{"formula": "B8MoTaZr2", "sg": "Pmmm", "xc": "AM05", "density of states within about 0.4 eV of the Fermi level [states/eV per atom]": 0.280}
{"formula": "tin selenide (SnSe)", "sg": "Cmcm", "case": "on the lattice of PbSe", "xc": "rev-vdW-DF2", "mean distance to the nearest neighbour [Å]": 2.733, "mean distance from the Sn site to its 5 nearest neighbours [Å]": 3.025}
{"formula": "ReO3-type tungsten trioxide", "case": "-2% uniaxial strain along [001]", "xc": "MACE-MPA-0 (machine-learned potential)", "lowest optical phonon at the zone centre (negative if imaginary) [cm⁻¹]": -134.7}
{"formula": "titanium diselenide (TiSe2)", "sg": "P42/nmc", "case": "at 8 GPa", "xc": "PBEsol", "lattice constant a [Å]": 4.303, "lattice constant c [Å]": 6.184, "density [g/cm³]": 5.970, "mean distance to the nearest neighbour [Å]": 2.502, "mean distance from the Se site to its 2 nearest neighbours [Å]": 2.502, "expt.": "TiSe2 (hexagonal, P-3m1) at ambient pressure: density = 5.26 g/cm³"}
{"formula": "AlInN3Y", "sg": "P3m1", "xc": "AM05", "mean electron effective mass [m_e]": 0.43}
{"formula": "Al2Ga2N3P", "sg": "Pmm2", "xc": "PET-OMAD-S (machine-learned potential)", "bulk modulus [GPa]": 150}
{"formula": "O7TeTi4", "sg": "Pmm2", "xc": "PBEsol", "formation energy [eV/atom]": -2.8}
{"formula": "AlC2CuMn6", "sg": "P4/mmm", "xc": "PET-OMat-S (machine-learned potential)", "bulk modulus [GPa]": 131}
{"formula": "cubic cesium tin bromide", "case": "+2.4% biaxial strain in the (111) plane, other dimensions held", "xc": "PET-MAD-S 1.6 (machine-learned potential)", "energy relative to the unstrained cell [meV/atom]": 6.913, "mean in-plane stress, positive in tension [GPa]": 1.059}
{"formula": "CaGe4Mg7", "sg": "P-43m", "case": "on the lattice of CaMg7Si4", "xc": "PET-OMAD-S+D3(BJ) (machine-learned potential)", "remark": "without LO-TO splitting", "highest zone-center phonon frequency [cm-1]": 316}
{"formula": "O6Pb2SnZr", "sg": "R3m", "case": "-1.5% uniaxial strain along [0001]", "xc": "CHGNet 0.3.0+D3(BJ) (machine-learned potential)", "volume [Å³/atom]": 14}
{"formula": "Cu2NiPt", "sg": "Pmm2", "xc": "r2SCAN", "remark": "doubtful", "spin polarisation near the Fermi level [%]": -49.99}
{"formula": "B6N5P", "sg": "P-62m", "case": "at 4.5 GPa", "xc": "GFN1-xTB (tight binding)", "volume [Å³/atom]": 9}
{"formula": "As5In6P", "sg": "P3m1", "case": "+1.2% biaxial strain in the (0001) plane", "xc": "PBEsol", "remark": "without LO-TO splitting", "highest zone-center phonon frequency [cm-1]": 304}
{"formula": "GeSiO4", "sg": "P-6m2", "xc": "PBEsol", "calculated band gap [eV]": 3.9}
{"formula": "Fe3O6Sc", "sg": "R3", "xc": "vdW-DF-cx", "hole mass (harmonic mean over directions) [m_e]": 1.462, "largest spin moment on one atom [μB]": 3.759}